Computed values

- BiMg₂O₆As (space group Cmcm, No. 63): DFT-r2SCAN nearest neighbours (As–O) 1.66 Å, nearest neighbours (Mg–O) 1.95 Å, nearest neighbours (Bi–O) 2.22 Å